Simulation summary

one-shot HSE06 on r²SCAN+rVV10 orbitals and geometries predicts that a free-standing (100) slab of polar orthorhombic (Pca21) ZrO2 with 6 cation layers (polar axis [001], bare (1×2) slab, 2 Sc on Zr sites and 1 oxygen vacancy per 51 Å², dopants in the 2nd cation layer) (remark: the same calculation in r2SCAN+rVV10 missed its lab check; includes a move of the O vacancy to the surface; includes a rearrangement of a face with the dopants in the middle) has a segregation energy from the film's middle (negative if favorable) of -0.159 eV per Sc.

r²SCAN on r²SCAN+rVV10 geometries gives a free-standing (0001) film of 6 cation layers cut from hexagonal (P-3m1) La2O3 (indexed on a 3.9 × 3.9 × 6.1 Å cell, 2×2 cell, bare, doped with 1 Sc for La per 53 Å² cell, dopants in the outermost cation layer) (remark: the same calculation in r2SCAN+rVV10 missed its lab check; includes a lasting rearrangement of the host) a segregation energy from the film's middle (negative if favorable) of 0.114 eV per Sc.